DFT results

[HSE06] Ba2CdB2O6 in C2/m, (100) surface, 8.5 Å film: surface energy = 0.7 J/m²